Simulation summary

At the rev-vdW-DF2 level, CH2CHCHCH2(ads) on Ir(100) (A = 1.19 nm²) shows a work function at an adsorbate density of 3.4 nm⁻² of 4.03 eV and a Δq_Bader per adsorbate (mean, negative for electron gain) at 3.4 nm⁻² of -0.27 e.